At the r²SCAN level, Al substituting for Zn (site 3 of 5) in Ba2AgZn7 [P-4m2] (1 in 28) shows a DOS near E$_{F}$ (about ±0.4 eV) of 0.560 states/eV per atom.

According to r²SCAN, Hf8AlGa3S2 [P1] has a DOS near E$_{F}$ (about ±0.4 eV) of 0.548 states/eV per atom and a Hf$_{4}$Ga$_{2}$S–Hf$_{4}$Al$_{2}$S mixing energy (C2/m endmembers as reference) of 3.127 meV/atom.

At the GGA-PBEsol level, a W dopant on a Nb site in Ta$_{5}$Nb$_{2}$MoC$_{8}$ [C2/m, monoclinic] (1 in every 4 substituted) shows a DOS near E$_{F}$ (about ±0.4 eV) of 0.335 states/eV per atom.

At the r²SCAN level, a neutral vacancy on the Ge sublattice (site 1 of 2) in YIr$_{4}$Ge$_{6}$ [I$\bar{4}$2m, tetragonal] (simulation box of 33 atoms) shows a DOS near E$_{F}$ (about ±0.4 eV) of 0.186 states/eV per atom.

According to GGA-PBEsol, a Li dopant on an Ag site in AgIn [P6/mmm, hexagonal] (1 in every 18 substituted) has a DOS near E$_{F}$ (about ±0.4 eV) of 0.357 states/eV per atom.

At the HSE level, Sr$_{2}$Pt$_{4}$Zn$_{3}$Ga [P$\bar{4}$m2, tetragonal] shows a DOS near E$_{F}$ (about ±0.4 eV) of 0.276 states/eV per atom.

According to OFR2, HfNi$_{2}$Te$_{3}$ [C2/m, monoclinic] has a DOS near E$_{F}$ (about ±0.4 eV) of 0.818 states/eV per atom.

At the GGA-PBEsol level, TiHf$_{2}$NbC$_{4}$ [P2/m, monoclinic] shows a DOS near E$_{F}$ (about ±0.4 eV) of 0.247 states/eV per atom.

At the GGA-PBEsol level, a Cd dopant on a Zn site in Nb$_{4}$ZnSnC$_{2}$ [P$\bar{6}$m2, hexagonal] (1 in every 4 substituted) shows a DOS near E$_{F}$ (about ±0.4 eV) of 0.481 states/eV per atom.

According to GGA-PBEsol, Ga$_{3}$PSb$_{2}$ [P3m1, trigonal] has a DOS near E$_{F}$ (about ±0.4 eV) of 0.064 states/eV per atom.

According to SOGGA, a Fe dopant on a Ni site (site 2 of 3) in Pd$_{3}$Ni$_{3}$GeSi$_{5}$ [P4mm, tetragonal] (1 in every 12 substituted) has a DOS near E$_{F}$ (about ±0.4 eV) of 0.272 states/eV per atom.

At the HSE level, a neutral Ag vacancy (site 3 of 3) in Ag5Al [P4/mmm] (24-atom cell) shows a DOS near E$_{F}$ (about ±0.4 eV) of 0.260 states/eV per atom.